Calculated properties

According to r2SCAN+rVV10, monoclinic InGaTe3(010) (space group Cc, #9) has an ionisation energy of 5.15 eV.
At the r²SCAN level, cubic TaNb6In(211) (space group Pm-3, #200) shows a surface energy per unit area of 2.38 J m-2.
At the r²SCAN level, orthorhombic Ca2Cu2Ga(001) (space group Immm, #71) shows a DFT-r2SCAN adsorption energy of atomic hydrogen of -0.547 eV, a ΔE_CO* (r2SCAN) of -1.18 eV and an atomic hydrogen adsorption energy minus CO adsorption energy from the r²SCAN meta-GGA of 0.64 eV.
At the r²SCAN level, monoclinic GaNbO4(001) (space group C2/m, #12) shows an ionisation energy of 7.22 eV.
According to r²SCAN, hexagonal Ti6BAs2 (space group P-62m, #189) has a volume per atom of 14.8 Å3/atom.
According to HSE, trigonal SrFeIrO6 (space group P312, #149) has a calculated Eg^dir of 1.38 eV, a theoretical density of 6.07 g/cm3 and a signed distance to the hull of all other phases (positive above) of 122 meV atom⁻¹.
At the r²SCAN level, a dilute Ta solute in Hf2SnN MAX phase (space group P63/mmc) shows an enthalpy of solution of Ta of 0.08 eV, a Ta dissolution enthalpy under solute-saturated conditions of 0.19 eV and a change in supercell volume due to one Ta atom of -1.2 Å^3.
At the r²SCAN level, orthorhombic Sc6Au5Zn (space group Cmmm, #65) shows an elastic shear modulus of 40 GPa and a Young's modulus of 107 GPa.